First-principles data

a zinc adatom on hafnium (0001) was studied in transition-state theory on PBEsol (remark: the same calculation in r2SCAN+rVV10 missed its lab check on barriers; only a scale, as the barrier is under 3 kT), where its surface-diffusion hop rate per path, lowest-barrier direction, 400 °C equals 1.4e+11 s⁻¹.
Within r²SCAN, an In atom (bonded to 7 O; 3.64 Å from the defect) at an O vacancy holding one H (charge +1; as H on metal; the missing O was bonded to 3 In and 1 Zn; nearest metals In at 2.1 Å, In at 2.2 Å, In at 2.6 Å, Zn at 3.3 Å and In at 3.4 Å) in amorphous indium-zinc oxide (5:1 In:Zn) (remark: not checked against measurements; a learned potential made the glass; without the cell's charged background, about 0.2 eV higher per unit of positive charge; with the core hole its sign may differ) is found to have an In 1s BE shift (initial state only) vs. mean In BE of the defect-free film of -0.16 eV and an initial-state indium 1s core-electron binding energy minus that of the same atom without the defect of 0.02 eV.
a missing O atom with F added near the SiO$_{2}$/4H-SiC(11$\bar{2}$0) interface (0.6 Å into the amorphous SiO2 from interface 1) was studied in HSE06 (remark: one site in one model; this method missed its lab check), where its A$_{iso}$(29Si) of the atom with the highest spin population, q = 0 equals -614.0 MHz.
Within HSE06, a Be–Ge defect pair (Be$_{Al}$–Ge$_{Al}$) in AlN (charge -1, spin 1/2, about Cs symmetry, nucleus: Ge with 4 N at 1.95 to 2.00 Å, part of the defect and with the most spin) (remark: this charge is never the stable one; the isotropic part lacks core polarization) is found to have an a$_{iso}$(⁷³Ge) of -495 MHz and a ⁷³Ge anisotropic hf coupling A$_{aniso}$ (A∥ = A$_{iso}$ + 2A_aniso) of -8.77 MHz.
Within r2SCAN+rVV10, a wurtzite-phase AlN(0001) film with top and bottom RhAl(110) electrodes shorted together (8 cation planes thick, CsCl-type RhAl strained to fit the film, abrupt single-domain model, polarized from bottom to top, with one N vacancy in the outermost layer at the bottom interface, one per 83 Å², neutral cell, planes counted from the interface that the polarization points away from) (remark: not checked against measurements; the electrode is strained by up to 6.4%; an electrode reconstructed) is found to have a DOS at the Fermi level in cation layer 1 of 0.0073 per eV per cation, a DOS at the Fermi level in cation layer 2 of 0.00092 per eV per cation, a DOS at the Fermi level in cation layer 3 of 8.6e-05 per eV per cation, a DOS at the Fermi level in cation layer 4 of 1.4e-05 per eV per cation, a DOS at the Fermi level in cation layer 5 of 4.1e-05 per eV per cation and a DOS at the Fermi level in cation layer 6 of 0.00030 per eV per cation.
Within r2SCAN on HSE06 geometries, Cu at the La position (Cu$_{La}$) in hexagonal La$_{2}$O$_{3}$ (P$\bar{3}$m1, no. 164) (charge +1, spin 1/2, about C1 symmetry, nucleus: La with 7 O at 2.33 to 2.81 Å, 2.81 Å from the atom with the most spin) (remark: a lower, rearranged state exists) is found to have a Voronoi atomic spin population ρ of -0.005 electrons.
Within RPBE//rev-vdW-DF2, the reaction Sc(Me-amd)Cp2* → Sc(Me-amd)(Cp)* + (Cp)* on Al/Sc-terminated Al3Sc(111) (Me-amd: N,N'-dimethylacetamidinate) (remark: this method puts whole depositions too far uphill) is found to have an energy change of the surface reaction, each species adsorbed on its own of -0.52 eV.
Ir on Ru's site in Ru2Al3 (I4/mmm) was studied in PBEsol on r2SCAN geometries (remark: not checked against measurements), where its defect formation energy of dissolved Ir, chemical potentials fixed by bulk Ir and bulk Ru equals -0.70 eV.
The etch step CHF3(g) → CHF2 (on 1 P) + F (on 1 Ga) (CHF3 breaking its C-F bond) on bare GaP(110) (1.25 nm² cell) was studied in rev-vdW-DF2//r2SCAN+rVV10 (remark: not checked against measurements), where its E$_{ads}$ before reaction (negative = bound) equals -0.23 eV and its reaction energy from the separated reactants to the product equals -0.90 eV.
Within optB86b-vdW, an antiparallel bilayer of MgCl2 on PtS2 in AbC AcB stacking (sites lettered from the bottom, anions in capitals, strained to a common lattice) (remark: not checked against measurements) is found to have a van der Waals gap (distance between facing atomic planes) of 3.054 angstrom, a change in electrostatic potential from the bottom vacuum to the top vacuum of 209.1 mV, a frequency of the shearing vibration between rigid layers of 19.7 cm-1 and an out-of-plane rigid-layer mode frequency of 36.0 cm-1.
Vacancy-mediated Bi diffusion in HfB$_{2}$ (P6/mmm, no. 191) (on Hf's site, paired with a vacancy of Hf, rich limits set by the pure elements or spontaneous vacancies, ignoring other compounds) was studied in r²SCAN (remark: this method missed its lab check; may not be converged with the cell's size; an upper bound; diffusion in real samples may be far faster), where its activation energy of diffusion with equilibrium vacancies, Hf-rich equals 9.94 eV and its activation energy of diffusion with equilibrium vacancies, B-rich equals 6.73 eV.
the gas-phase dissociation CrO2(OEt)2 → CrO2(OEt) + OEt was studied in B2GP-PLYP-D3(BJ)//ωB97X-D3(BJ) (remark: not checked against measurements; the double hybrid and the other functionals disagree; spin-contaminated; a structure keeps a stray imaginary mode), where its dissociation energy at 0 K equals 5.82 eV.